harmonic transition-state theory on RPBE//rev-vdW-DF2 predicts that the surface reaction CH₃CHC(O)CHCHC* + O* ⟶ CH₂CHC(O)CHCHC* + OH* on the Rh(211) slab has a log10 of the forward rate constant in s⁻¹ at 200 °C, per site at unit coverages of -2.5, a log10 of the forward rate constant in s⁻¹ at 300 °C, per site at unit coverages of 0.0, a log10 of the forward rate constant in s⁻¹ at 400 °C, per site at unit coverages of 1.8 and a log10 of the reverse rate constant in s⁻¹ at 300 °C, per site at unit coverages of -1.7. harmonic transition-state theory on r²SCAN+rVV10//rev-vdW-DF2 predicts that Ni(tmeda)Cl₂* + AlH₃* → Ni(tmeda)Cl* + AlH₃Cl* on the Al/Ni-terminated NiAl(110) surface (tmeda: tetramethylethylenediamine) (remark: the same calculation in rev-vdW-DF2 missed its lab check on barriers; the saddle has no imaginary mode on a rigid slab; further bonds break past the saddle) has a log10 of the forward rate constant in s⁻¹ at 200 °C, per site at unit coverages of 13.0, a log10 of the forward rate constant in s⁻¹ at 300 °C, per site at unit coverages of 13.1, a log10 of the forward rate constant in s⁻¹ at 400 °C, per site at unit coverages of 13.1 and a log10 of the reverse rate constant in s⁻¹ at 300 °C, per site at unit coverages of 1.9. harmonic transition-state theory on r²SCAN+rVV10//rev-vdW-DF2 gives CH₃C(C)C(CH)CH₃(a) → CH₃C(C)C(C)CH₃(a) + H(a) on the Ru(0001) facet (remark: the same calculation in rev-vdW-DF2 missed its lab check on barriers) a log10(k_f/s⁻¹) at 200 °C of 10.9, a log10(k_f/s⁻¹) at 300 °C of 11.3, a log10(k_f/s⁻¹) at 400 °C of 11.6 and a log10 of the reverse rate constant in s⁻¹ at 300 °C, per site at unit coverages of 8.0. harmonic transition-state theory on r²SCAN+rVV10//rev-vdW-DF2 gives AlH₃I* → AlH₃* + I* on the Al-terminated Al₃Ti(110) surface (remark: the same calculation in rev-vdW-DF2 missed its lab check on barriers) a log10(k_f/s⁻¹) at 200 °C of 9.2, a log10(k_f/s⁻¹) at 300 °C of 9.8, a log10(k_f/s⁻¹) at 400 °C of 10.1 and a log10 of the reverse rate constant in s⁻¹ at 300 °C, per site at unit coverages of 9.9. harmonic transition-state theory on optB88-vdW//rev-vdW-DF2 gives NHN(a) → NH(a) + N(a) on the Cu(111) facet (remark: the same calculation in rev-vdW-DF2 missed its lab check on barriers) a log10(k_f/s⁻¹) at 200 °C of -0.8, a log10(k_f/s⁻¹) at 300 °C of 1.4, a log10(k_f/s⁻¹) at 400 °C of 3.0 and a log10 of the reverse rate constant in s⁻¹ at 300 °C, per site at unit coverages of 2.3. harmonic transition-state theory on optB88-vdW//rev-vdW-DF2 gives the reaction CH2C(O)CHC(CH2)O* + O* → CH2C(O)CHC(CH)O* + OH* on Co(0001) (remark: the same calculation in rev-vdW-DF2 missed its lab check on barriers) a log10 of the forward rate constant in s⁻¹ at 200 °C, per site at unit coverages of -2.6, a log10 of the forward rate constant in s⁻¹ at 300 °C, per site at unit coverages of 0.2, a log10 of the forward rate constant in s⁻¹ at 400 °C, per site at unit coverages of 2.1 and a log10 of the reverse rate constant in s⁻¹ at 300 °C, per site at unit coverages of 4.7. harmonic transition-state theory on r²SCAN+rVV10//rev-vdW-DF2 predicts that the reaction Ti(N(CH3)2)2Cl2* + AlH3* → Ti(N(CH3)2)2Cl* + AlH3Cl* on Al-terminated γ-TiAl(110) (remark: the same calculation in rev-vdW-DF2 missed its lab check on barriers; the slab's lower magnetic state isn't used; further bonds break past the saddle) has a log10 of the forward rate constant in s⁻¹ at 200 °C, per site at unit coverages of 2.5, a log10 of the forward rate constant in s⁻¹ at 300 °C, per site at unit coverages of 4.3 and a log10 of the forward rate constant in s⁻¹ at 400 °C, per site at unit coverages of 5.6. harmonic transition-state theory on optB88-vdW//rev-vdW-DF2 gives the splitting of surface-bound IrO(Me-amd) into IrO and Me-amd adsorbates on the (111) face of iridium (Me-amd: N,N'-dimethylacetamidinate) (remark: the same calculation in rev-vdW-DF2 missed its lab check on barriers) a log10(k_f/s⁻¹) at 200 °C of 11.7, a log10(k_f/s⁻¹) at 300 °C of 11.9, a log10(k_f/s⁻¹) at 400 °C of 12.0 and a log10 of the reverse rate constant in s⁻¹ at 300 °C, per site at unit coverages of 7.4. harmonic transition-state theory on RPBE//rev-vdW-DF2 gives the conversion of TiCl₄* and H* to TiCl₃* and HCl* on the Si-terminated (210) facet of TiSi (unit cell with b < c < a) a log10 of the forward rate constant in s⁻¹ at 200 °C, per site at unit coverages of -0.7, a log10 of the forward rate constant in s⁻¹ at 300 °C, per site at unit coverages of 1.8, a log10 of the forward rate constant in s⁻¹ at 400 °C, per site at unit coverages of 3.5 and a log10 of the reverse rate constant in s⁻¹ at 300 °C, per site at unit coverages of 8.0. harmonic transition-state theory on RPBE//rev-vdW-DF2 gives the surface reaction TaHF₄* + H* → TaF₄* + H₂* on the Al-terminated Al₃Ta(110) surface a log10 of the forward rate constant in s⁻¹ at 200 °C, per site at unit coverages of 6.1, a log10 of the forward rate constant in s⁻¹ at 300 °C, per site at unit coverages of 7.3, a log10 of the forward rate constant in s⁻¹ at 400 °C, per site at unit coverages of 8.2 and a log10 of the reverse rate constant in s⁻¹ at 300 °C, per site at unit coverages of 3.2. harmonic transition-state theory on optB88-vdW//rev-vdW-DF2 gives the reaction Cu(acac)2* → Cu(CH3C(O)CHC(CH2)O)(acac)* + H* on Al-terminated θ-CuAl2(001) (acac: acetylacetonate) (remark: the same calculation in rev-vdW-DF2 missed its lab check on barriers; a bond is so stretched that an adsorbate may be little more than its pieces; it probably has a faster way to split) a log10(k_f/s⁻¹) at 200 °C of 4.6, a log10(k_f/s⁻¹) at 300 °C of 6.1 and a log10(k_f/s⁻¹) at 400 °C of 7.1. harmonic transition-state theory on rev-vdW-DF2 predicts that Ti(HCl)(NH₂)* → Ti(NH₂)* + HCl* on N/Ti-terminated TiN(100) (remark: this method missed its lab check on barriers; freeing the products takes more than this barrier; a reactant or product has no intact minimum) has a log10(k_f/s⁻¹) at 200 °C of 7.4, a log10(k_f/s⁻¹) at 300 °C of 8.4 and a log10(k_f/s⁻¹) at 400 °C of 9.1. harmonic transition-state theory on optB88-vdW//rev-vdW-DF2 predicts that the reaction Mo(Cp)* + H* → Mo* + CpH* on Mo/Si-terminated tetragonal MoSi2(110) (remark: the same calculation in rev-vdW-DF2 missed its lab check on barriers; the saddle has no imaginary mode on a rigid slab; the saddle is only one stage's, and another may be higher; DFT didn't follow the whole path) has a log10 of the forward rate constant in s⁻¹ at 200 °C, per site at unit coverages of -11.6, a log10 of the forward rate constant in s⁻¹ at 300 °C, per site at unit coverages of -7.5, a log10 of the forward rate constant in s⁻¹ at 400 °C, per site at unit coverages of -4.6 and a log10 of the reverse rate constant in s⁻¹ at 300 °C, per site at unit coverages of 7.6. harmonic transition-state theory on rev-vdW-DF2 predicts that Cl–H bond cleavage in HCl* to form Cl* and H* on Ni-terminated δ-Ni₂Si(100) (axis convention b < a < c) (remark: this method missed its lab check on barriers; the saddle is mainly another motion than the bond's breaking) has a log10(k_f/s⁻¹) at 200 °C of 12.6, a log10(k_f/s⁻¹) at 300 °C of 12.6, a log10(k_f/s⁻¹) at 400 °C of 12.6, a log10 of the reverse rate constant in s⁻¹ at 300 °C, per site at unit coverages of 4.2 and a log10 of the reactive sticking probability at 300 °C of 0.0. harmonic transition-state theory on RPBE//rev-vdW-DF2 gives SiF* → F* + Si* on Co/Si-terminated CoSi(100) a log10(k_f/s⁻¹) at 200 °C of 4.9, a log10(k_f/s⁻¹) at 300 °C of 6.3, a log10(k_f/s⁻¹) at 400 °C of 7.2 and a log10 of the reverse rate constant in s⁻¹ at 300 °C, per site at unit coverages of 6.8. harmonic transition-state theory on optB88-vdW//rev-vdW-DF2 predicts that the surface reaction SiClF* → SiCl* + F* on the Si-terminated PtSi(011) surface (axes b < a < c) (remark: the same calculation in rev-vdW-DF2 missed its lab check on barriers) has a log10(k_f/s⁻¹) at 200 °C of 5.4, a log10(k_f/s⁻¹) at 300 °C of 6.7, a log10(k_f/s⁻¹) at 400 °C of 7.5 and a log10 of the reverse rate constant in s⁻¹ at 300 °C, per site at unit coverages of 3.5.